compound & symmetry & system & method & DOS within ~0.4 eV of E$_F$ [states/eV per atom] \\
\hline
Hf2CSe & P63/mmc & neutral Hf vacancy, 32-atom cell & DFT-PBEsol & 0.223 \\